Simulation summary

Compound & Case & Theory & Remark & Intrinsic coercive field from the path's steepest slope (forward) [MV/cm] & Intrinsic coercive field from the path's steepest slope (backward) [MV/cm] \\
\hline
polar orthorhombic HfO2 doped with 6.25% Al (cation-site basis) with both compensating (1.56%) and uncompensated (1.56%) vacancies on the O sites & 0 GPa, one Hf30Al2O62 quasirandom supercell, spatially uniform +P to −P switching, cross-plane oxygen motion through Pbcm & PBEsol & the same calculation in r2SCAN+rVV10 missed its lab check; real films switch at far lower fields & 18.6 & 16.1 \\
polar orthorhombic ZrO2 (space group 29) with cation-site Nd at 6.25% and compensating O vacancies on 1.56% of the O sublattice & 0 GPa, one Zr30Nd2O63 quasirandom supercell, spatially uniform +P to −P switching, cross-plane oxygen motion through Pbcm & LDA & the same calculation in r2SCAN+rVV10 missed its lab check; real films switch at far lower fields & 15.4 & 14.6 \\
polar orthorhombic (Pca21) ZrO2 with Gd on 12.5% of the cation sites and Ta on 12.5% of the cation sites & stress-free, one quasi-random Zr24Gd4Ta4O64 cell, uniform polarization reversal with the polar and spacer layers swapping roles & LDA & the same calculation in r2SCAN+rVV10 missed its lab check; real films switch at far lower fields & 8.6 & 10.0 \\
ZrO2 in the polar orthorhombic phase (space group Pca2_1, No. 29) with uncompensated V_O on 3.12% of O sites & stress-free Zr32O62 supercell, uniform polarization switching through the Pbcm phase, oxygen passing through the cation planes & r2SCAN & the same calculation in r2SCAN+rVV10 missed its lab check; real films switch at far lower fields & 13.4 & 13.3 \\
Pca2₁ ZrO2 with Ga on 6.25% and Nb on 6.25% of the cation sites & unstressed, a single quasi-random Zr28Ga2Nb2O64 supercell, uniform P reversal in which polar and spacer layers trade places & r2SCAN+rVV10 & this method missed its lab check; another path to the same state is lower; real films switch at far lower fields & 12.3 & 9.8 \\
wurtzite Ga0.75Sc0.25N doped with 4.17% Y on the cation sites & stress-free, one Ga34Sc12Y2N48 SQS, homogeneous ferroelectric reversal along the path through the layered-hexagonal nonpolar reference & r2SCAN+rVV10 & this method missed its lab check; real films switch at far lower fields & 23.5 & 23.4 \\
wurtzite AlN alloyed with Zn and V at 25% and 12.5% of the cation sites, respectively & stress-free, one Al30Zn12V6N48 SQS, homogeneous ferroelectric reversal along the path through the layered-hexagonal nonpolar reference & r2SCAN & the same calculation in r2SCAN+rVV10 missed its lab check; real films switch at far lower fields & 24.1 & 24.2 \\
cation-deficient wurtzite Al0.67Sc0.33N with 6.25% of cation sites vacant to compensate Ge on 18.8% of cation sites & stress-free, one Al20Sc16Ge9N48 SQS, homogeneous ferroelectric reversal along the path through the layered-hexagonal nonpolar reference & LDA & the same calculation in r2SCAN+rVV10 missed its lab check; real films switch at far lower fields & 11.8 & 13.4 \\
polar orthorhombic HfO2 (space group 29) with cation-site Mg at 3.12% and compensating O vacancies on 1.56% of the O sublattice & (001) layer under equibiaxial strain of 0%, one Hf31MgO63 special quasi-random cell, domain-wall-free switching with interchange of spacer and polar sublayers & PBEsol & the same calculation in r2SCAN+rVV10 missed its lab check; real films switch at far lower fields & 25.3 & 27.7 \\
polar orthorhombic (Pca21) Hf0.5Zr0.5O2 with Al on 6.25% of the cation sites and compensating vacancies on 1.56% of the O sites & (001) film at 0% biaxial strain, one quasi-random Hf15Zr15Al2O63 cell, uniform polarization reversal through the tetragonal structure & r2SCAN & the same calculation in r2SCAN+rVV10 missed its lab check; the tetragonal structure is distorted; real films switch at far lower fields & 8.0 & 4.8 \\
Pca2₁ Hf0.5Zr0.5O2 with Ga on 3.12% and Ta on 3.12% of the cation sites & unstressed, a single quasi-random Hf15Zr15GaTaO64 supercell, uniform P reversal in which polar and spacer layers trade places & r2SCAN+rVV10 & this method missed its lab check; another path to the same state is lower; real films switch at far lower fields & 13.6 & 14.0 \\
polar orthorhombic Hf0.5Zr0.5O2 (space group 29) with cation-site Gd at 6.25% and compensating O vacancies on 1.56% of the O sublattice & (001) layer under equibiaxial strain of +1%, one Hf15Zr15Gd2O63 special quasi-random cell, domain-wall-free switching with interchange of spacer and polar sublayers & LDA & the same calculation in r2SCAN+rVV10 missed its lab check; real films switch at far lower fields & 18.2 & 24.7 \\